Calculated properties

HSE06 hybrid DFT run on HfO2 [Pca21], interstitial H next to interstitial O, charge 0, spin 1/2, about C1 symmetry, nucleus: Hf with 8 O at 2.07 to 2.25 Å, 2.22 Å from the atom with the most spin (remark: this charge is never the stable one; the electron may be partly the host's own; the isotropic part lacks core polarization) finished: isotropic ¹⁷⁷Hf hyperfine coupling a = -21.8 MHz, axial ¹⁷⁷Hf hyperfine coupling b (A∥ = a + 2b) = -1.04 MHz